Calculated properties

| crystal | symmetry | system | theory | surface energy per unit area [J m⁻²] |
|---|---|---|---|---|
| L12 Fe$_3$Pd | Pm$\bar{3}$m | (1 1 1)-oriented surface, 8.6 Å film | DFT-PBE | 1.83 |